Simulation summary

formula  case  theory  remark  result
a-InGaZnO$_{4}$ with OH coverage of 6.9 nm⁻²  C atom (bonded to 3 H and N; C-N 1.48 Å; one of 2 alike) of intact adsorbed Hf(NEtMe)4, adsorbed at a surface density of 0.43 × 10¹⁴ per cm²  r2SCAN+rVV10  one small patch, and a learned potential made the glass; the surface is metastable, as it has a lower form; at best metastable, as a reacted form is lower  C-H bond length (min) 1.09 Å; maximum C–H bond length 1.10 Å; height relative to the topmost heavy atom of the surface before adsorption 1.5 Å
α-cristobalite SiO$_{2}$ (101) with silanol number α$_{OH}$ = 4.9 nm⁻² (single silanols)  C atom (in C8H23OSb2Si2; bonded to 2 H, O and C) of the adsorbed product of the step O-Sb(OEt)2* + Sb(SiMe3)3 → O-Sb(OEt)(Sb(SiMe3)2)* + SiMe3(OEt) (earlier: Sb(OEt)3 binds at O-H and loses OEt as EtOH), adsorbed at a surface density of 0.61 × 10¹⁴ per cm²  r2SCAN+rVV10  the product may have lower forms  C-H bond length (min) 1.09 Å; maximum C–H bond length 1.10 Å; carbon–oxygen bond length 1.44 Å; interatomic distance between bonded C atoms 1.51 Å; height relative to the topmost heavy atom of the surface before adsorption 2.1 Å
hydroxylated monoclinic HfO$_{2}$ (001) facet with 7.6 μ-OH groups per nm²  C atom (in C3H8HfN; bonded to 3 H and C) of the adsorbed product of the step O-H* + (O)2Hf(NEtMe)2* → (O)3Hf(NEtMe)* + HNEtMe (earlier: Hf(NEtMe)4 binds at O-H and loses NEtMe as HNEtMe, then the grafted group loses NEtMe as HNEtMe to another O-H), adsorbed at a surface density of 0.95 × 10¹⁴ per cm²  r2SCAN+rVV10  the product may have lower forms  C-H bond length (min) 1.09 Å; maximum C–H bond length 1.10 Å; interatomic distance between bonded C atoms 1.52 Å; height relative to the topmost heavy atom of the surface before adsorption 2.6 Å
β-Si$_{3}$N$_{4}$(0001) slab terminated by 6.0 NH$_{2}$ and 6.0 NH per square nanometer of surface  C atom (in C9H24N3Zr; bonded to 3 H and N; one of 3 alike) of the adsorbed product of the step N-H* + Zr(NEtMe)4 → N-Zr(NEtMe)3* + HNEtMe, adsorbed at a surface density of 0.67 × 10¹⁴ per cm²  r2SCAN+rVV10  the product may have lower forms  C-H bond length (min) 1.09 Å; maximum C–H bond length 1.10 Å; carbon–nitrogen bond length 1.46 Å; height relative to the topmost heavy atom of the surface before adsorption 2.8 Å
bare θ-TaN(0001), ending in Ta  C atom (in C4H12NSi; bonded to 3 H and Si) of reacted SiMe2(NMe2)2 (split into C4H12NSi (on Ta) and C2H6N (on Ta)), adsorbed at a surface density of 1.12 × 10¹⁴ per cm²  r2SCAN+rVV10  the surface is metastable, as it has a lower form; other products may be lower  C-H bond length (min) 1.09 Å; maximum C–H bond length 1.10 Å; carbon–silicon bond length 1.91 Å; height relative to the topmost heavy atom of the surface before adsorption 4.0 Å
bare 4H-SiC(11-20)  C atom (bonded to 3 H and C; one of 2 alike) of intact adsorbed acetylacetone (enol), coverage 0.93 per nm²  r2SCAN+rVV10  at best metastable, as a reacted form is lower  C-H bond length (min) 1.08 Å; maximum C–H bond length 1.09 Å; interatomic distance between bonded C atoms 1.53 Å; height relative to the topmost heavy atom of the surface before adsorption 2.5 Å
bare (10-10) face of AlN  C atom (in C9H24HfN3; bonded to 3 H and N; C-N 1.47 Å) of reacted Hf(NEtMe)4 (split into C9H24HfN3 (on Al and N) and C3H8N (on Al)), adsorbed at a surface density of 0.59 × 10¹⁴ per cm²  r2SCAN+rVV10  other products may be lower  C-H bond length (min) 1.08 Å; maximum C–H bond length 1.10 Å; height relative to the topmost heavy atom of the surface before adsorption 2.7 Å
bare NiSi(010), in the setting Pnma, whose b is the shortest axis  C atom (in C6H7; bonded to 3 H and C) of reacted Pt(MeCp)Me3 (split into C2H6Pt (on Ni and Si), C6H7 (on Ni and Si) and CH3 (on Si)), coverage 0.89 per nm²  r2SCAN+rVV10  the thin slab distorts; the surface is metastable, as it has a lower form; other products may be lower  C-H bond length (min) 1.09 Å; maximum C–H bond length 1.10 Å; interatomic distance between bonded C atoms 1.49 Å; height relative to the topmost heavy atom of the surface before adsorption 3.0 Å